DFT results

GaF3(01-12) at its fivefold site, ligand transfer F* + BBr3 → Br* + BFBr2, which hands Br to a top Ga atom (originally bonded to 5 F), 2.01 nm² cell | ωB97M-V//r2SCAN+rVV10 (remark: not checked against measurements) | energy of the lowest-energy bound state located relative to the separated reactants: -2.42 eV | ΔE from the most strongly bound state found to the isolated products: 1.34 eV
bare (0001)-oriented Ru, band of the antisymmetric deformation of CH3 bonded to three Ru (2 modes per cell) at the reacting site after the step GaMe3 → GaMe2* + Me*, cell area 1.0 nm² | rev-vdW-DF2 (remark: such values missed their lab check in r2SCAN+rVV10; the product may have lower forms) | harmonic vibrational frequency (intensity-weighted average): 1274 cm⁻¹